When NiAl(110) on PtSi(011) (MnP structure) is calculated with r2SCAN+rVV10, the spacing is 1.86 Å.